Computed values

formula  symmetry  functional  remark  mixing energy relative to Mn2InB2 and V2InB2 in the Cmmm structure [meV per atom]
monoclinic B4 In2 Mn3 V1  Cm  LDA  doubtful: it includes the strain energy of another functional's geometry  10.75